the reaction Al(acac)* → Al* + acac* on Cu(111), acac: acetylacetonate; optB88-vdW//rev-vdW-DF2 (remark: the same calculation in rev-vdW-DF2 missed its lab check); barrier height from the adsorbed reactant to the transition state: 2.33 eV
bond cleavage in gaseous SF4Br⁻ yielding SF3Br⁻ and a neutral F atom; ωB97M-V//ωB97X-D3(BJ) (remark: not checked against measurements); energy change on dissociation at 0 K: 3.87 eV
amorphous In-Ga oxide (In:Ga = 1:1), O atom (bonded to 3 In; 3.35 Å from the defect) at interstitial H (charge +1; as a hydroxyl; nearest metals In at 2.7 Å, In at 2.7 Å, In at 2.9 Å, Ga at 2.9 Å and In at 3.0 Å); DFT-r2SCAN (remark: such values missed their lab check; a learned potential made the glass); C_Q(¹⁷O): 4.74 MHz; asymmetry parameter η of the electric field gradient tensor: 0.65
slab model of the tetragonal HfO2 (001) surface (P42/nmc, free-standing, 4 cation layers), orientation given for a 3.6 × 3.6 × 5.2 Å bulk cell, top and bottom each with 2 × (O exchanged for 2 F) per 25 Å²; r²SCAN+rVV10 (remark: not checked against measurements; the film left that phase as it relaxed, and what it became depends on the search); separation of cation layers 1 and 2 (layer 1 outermost, mean of the two faces): 2.550 Å; separation of cation layers 2 and 3 (layer 1 outermost, mean of the two faces): 2.524 Å